Calculated properties

Q: What does r2SCAN + SOC give for SnSr<sub>2</sub>O<sub>4</sub> in Cmce, no. 64?
A: The spin-splitting energy ΔE (VB) is 0.00 meV, the valence-band spin-splitting strength α<sub>v</sub> is 0.00 eV Å, the energy separation of the spin-split conduction bands is 0.00 meV and the linear spin-splitting coefficient of the conduction band is 0.00 eV Å.

Task: estimate the DFT (r2SCAN) result for Ru4Al3B2 in P4/mmm.
Answer: zz component of the B electric-field-gradient tensor in its principal axis system 0.47 ×10²¹ V/m², B-site field-gradient asymmetry parameter 0.72, B quadrupolar coupling constant C<sub>Q</sub> (absolute value) 0.460 MHz and position of the highest-frequency peak in the boron NQR spectrum 0.249 MHz

Q: What does DFT (r2SCAN) give for tetragonal La2NTeF in I-4m2, No. 119?
A: The 11 component of the elastic stiffness tensor in Voigt notation is 148 GPa, the 12 component of the elastic stiffness tensor in Voigt notation is 34.0 GPa, the 13 component of the elastic stiffness tensor in Voigt notation is 37.4 GPa, the 33 component of the elastic stiffness tensor in Voigt notation is 102 GPa, the 44 component of the elastic stiffness tensor in Voigt notation is 18.3 GPa and the 66 component of the elastic stiffness tensor in Voigt notation is 42.4 GPa.

Task: estimate the DFT (r2SCAN) result for SnPd<sub>2</sub>Mg<sub>8</sub> in C2/m, no. 12.
Answer: absorption cross section per particle volume (C<sub>abs</sub>/V) for a small sphere immersed in water, 400 to 700 nm 12 μm²/μm³ and absorption cross section per particle volume (C<sub>abs</sub>/V) for a small sphere immersed in water, 700 to 1350 nm 2.8 μm²/μm³

Task: estimate the DFT (r2SCAN) result for AlZn<sub>11</sub>Mg in C2/m, no. 12.
Answer: Al quadrupolar coupling constant C<sub>Q</sub> (absolute value) 1.92 MHz and position of the highest-frequency peak in the aluminum NQR spectrum 0.573 MHz

Task: estimate the hybrid DFT (HSE06) result for CoCaF<sub>5</sub> in P2<sub>1</sub>/c, no. 14.
Answer: computed lowest direct bandgap 4.22 eV

Task: estimate the DFT (r2SCAN) result for AgZr<sub>2</sub>ScN in P4/mmm, no. 123.
Answer: Zr quadrupolar coupling constant C<sub>Q</sub> (absolute value) 63.6 MHz, position of the highest-frequency peak in the zirconium NQR spectrum 18.9 MHz, zz component of the Ag electric-field-gradient tensor in its principal axis system -1.60 ×10²¹ V/m², Ag-site field-gradient asymmetry parameter 0.00, zz component of the N electric-field-gradient tensor in its principal axis system 0.60 ×10²¹ V/m² and N-site field-gradient asymmetry parameter 0.00

Task: estimate the DFT (r2SCAN) result for Cu<sub>3</sub>PtLa<sub>2</sub>Ge<sub>4</sub> in P-4m2, no. 115.
Answer: d<sub>NN</sub>(Cu–Ge) 2.44 Å, d<sub>NN</sub>(Pt–Ge) 2.52 Å and d<sub>NN</sub>(La–Ge) 3.26 Å